| Compound | Space group | Case | Method | Remark | Result | observed |
|---|---|---|---|---|---|---|
| polar orthorhombic (Pca21) HfO2 with Sc on 12.5% of the cation sites and compensating vacancies on 3.12% of the O sites | - | (001) film at 0% biaxial strain, one quasi-random Hf28Sc4O62 cell | LDA | not checked against measurements | unit-cell parameter a 5.154 Å; lattice constant b 4.986 Å; lattice constant c 5.008 Å | - |
| rocksalt-structured Al0.75Sc0.25N with 2.08% of its cation sites taken by Ca and 2.08% by Si | - | stress-free, one quasi-random Al34Sc12SiCaN48 cell | LDA | not checked against measurements | unit-cell parameter a 4.151 Å | - |
| B3-type Al0.67Sc0.33N with cation-site occupancies of 4.17% Mg and 4.17% Si | - | stress-free, one quasi-random Al28Sc16Si2Mg2N48 cell | PBEsol | not checked against measurements | unit-cell parameter a 4.536 Å | - |
| Mg-Hf co-doped wurtzite GaN with 16.7% Mg and 16.7% Hf on the cation sites | - | (0001) film at 0% biaxial strain, one quasi-random Ga32Mg8Hf8N48 cell | LDA | not checked against measurements | unit-cell parameter a 3.252 Å; lattice constant c 5.170 Å | - |
| h-BN-like AlN with 6.25% Zr and 2.08% compensating vacancies on the cation sublattice, constrained to be planar | - | clamped to the wurtzite phase's (0001) plane at +2% biaxial strain, one quasi-random Al44Zr3N48 cell | r2SCAN | not checked against measurements | unit-cell parameter a 3.216 Å; lattice constant c 4.345 Å | - |
| NiSi2 | Fm-3m | - | r2SCAN | - | a-axis lattice constant 5.385 Å | a = 5.4 Å (C1) |
| ZrO2 (polar orthorhombic, No. 29) doped with Sr and W on 6.25% and 6.25% of the cation sites respectively | - | stress-free, one quasi-random Zr28Sr2W2O64 cell | r2SCAN | not checked against measurements | unit-cell parameter a 5.308 Å; lattice constant b 5.103 Å; lattice constant c 5.129 Å | - |
| perovskite BaTiO3 with 4 K for Ba and 4 Nb for Ti in 8 formula units | - | one quasi-random cell, stress-free, space group Cc, pseudocubic axes a ≤ b ≤ c | PBEsol | not checked against measurements | cell parameter a 3.990 Å; lattice parameter b 4.007 Å; lattice parameter c 4.007 Å; V_f.u. 64.05 Å^3; average inter-octahedral bond angle at the shared anions 174.8 °; largest deviation of α, β or γ from 90° 0.1 ° | - |